Computed values

We ran r²SCAN on NaBi3O4Br2 in Cmcm and found that its net magnetic moment μ is 0.0 μB/atom.
We ran r2SCAN+rVV10 on InGa₂N₃ in Cmc2₁ and found that its net magnetic moment μ is 0.0 μB/atom.
When K₂Cu₂Te₅ in Cmcm is calculated with r²SCAN, the net magnetic moment μ is 0.0 μB/atom.
When CoAl₇Ru₈O₃₂ in P1̄ is calculated with r²SCAN, the net magnetic moment μ is 0.0 μB/atom.